{"formula": "C10H13NO4", "sg": "P-1, no. 2", "xc": "r2SCAN+rVV10", "V/N [Å^3/atom]": 8.3}
{"formula": "Sr2CaSiO", "sg": "P4/mmm, no. 123", "xc": "r2SCAN", "V/N [Å^3/atom]": 24.0}